Calculated properties

formula	space group	method	result
Ag3BiTe3	R-3	r2SCAN+rVV10	shear modulus G 15 GPa; Young's modulus E 40 GPa
GaAlO$_3$	Pna2$_1$, orthorhombic	r2SCAN+rVV10	volume per atom 9.6 A^3/atom